Calculated properties

With DFT (PBE), we obtain for LuBiAl2O6 (lutetium bismuth aluminum oxide) [R3] an orientationally averaged effective hole mass (harmonic average) of 1.610 m₀, a polycrystalline shear modulus in the Voigt-Reuss-Hill approximation of 90.68 GPa, a Hill-averaged Young's modulus of 224.8 GPa, a highest phonon frequency at q = 0 for the cell used in the calculation of 702.5 1/cm, an energy of mixing ΔE_mix (reference states: BiAlO3 and LuAlO3, both in space group R3c) of 18.34 meV/atom and an isotropic Poisson ratio (VRH) of 0.239.
With r2SCAN meta-GGA, we obtain for the HgSO4(100) surface [Pmn2_1] (16.4 Å thick film) a surface energy γ of 0.39 J/m².